r2SCAN shifted to the HSE06 gap predicts that Cs₂Sb₂OF₁₀ (P2/c, #13) has a static refractive index n(0) of 1.48, an ε_∞ of 2.19, an index of refraction n for 589 nm light of 1.49, a long-wavelength refractive-index anisotropy of 0.015, a birefringence at a wavelength of 589 nm of 0.016 and a V-number of 78.
r2SCAN shifted to the HSE06 gap with spin–orbit coupling gives Sc₂Ni₂BiSb (Pm, #6) a static refractive index n(0) of 4.28, an ε_∞ of 18.3, an index of refraction n for 589 nm light of 4.63, a long-wavelength refractive-index anisotropy of 0.005, a birefringence at a wavelength of 589 nm of 0.095 and a direct optical absorption onset E_onset at 1 μm⁻¹ of 1.05 eV.
r2SCAN+rVV10 shifted to the HSE06 gap gives Pb2Zr3S8 (C2/m) a static refractive index n(0) of 2.92, an ε_∞ of 8.54, an index of refraction n for 589 nm light of 3.63, a long-wavelength refractive-index anisotropy of 0.157, a birefringence at a wavelength of 589 nm of 0.357 and a direct optical absorption onset E_onset at 1 μm⁻¹ of 2.02 eV.
r2SCAN+U shifted to the HSE06 gap gives SrMo(PO4)2 (P-1) a static refractive index n(0) of 1.82, an ε_∞ of 3.30, an index of refraction n for 589 nm light of 1.88, a long-wavelength refractive-index anisotropy of 0.152, a birefringence at a wavelength of 589 nm of 0.186 and a direct optical absorption onset E_onset at 1 μm⁻¹ of 2.51 eV.
r2SCAN+rVV10 shifted to the HSE06 gap gives bulk Janus 3R-MoSeS a static refractive index n(0) of 3.56, an ε_∞ of 12.7, an index of refraction n for 589 nm light of 4.48, a long-wavelength refractive-index anisotropy of 0.771, a birefringence at a wavelength of 589 nm of 1.639 and a direct optical absorption onset E_onset at 1 μm⁻¹ of 2.02 eV.
r2SCAN shifted to the HSE06 gap with spin–orbit coupling gives C₁₂H₁₂BIN₈Pb (P1̄, #2) a static refractive index n(0) of 1.81, an ε_∞ of 3.28, an index of refraction n for 589 nm light of 1.86, a long-wavelength refractive-index anisotropy of 0.084, a birefringence at a wavelength of 589 nm of 0.109 and a V-number of 22.
r2SCAN shifted to the HSE06 gap gives Rb₇Cu₃O₈ (P1, #1) a static refractive index n(0) of 1.92, an ε_∞ of 3.68, an index of refraction n for 589 nm light of 2.07, a long-wavelength refractive-index anisotropy of 0.461, a birefringence at a wavelength of 589 nm of 0.710 and a direct optical absorption onset E_onset at 1 μm⁻¹ of 2.67 eV.
r2SCAN+U shifted to the HSE06 gap gives Mn₂FeAlO₆ (P1, #1) a static refractive index n(0) of 2.36, an ε_∞ of 5.58, an index of refraction n for 589 nm light of 2.69, a long-wavelength refractive-index anisotropy of 0.217, a birefringence at a wavelength of 589 nm of 0.499 and a direct optical absorption onset E_onset at 1 μm⁻¹ of 1.81 eV.